Computed values

Rb2MoBr6 in Fm-3m; rVV10+U; average volume per atom 31.6 A^3/atom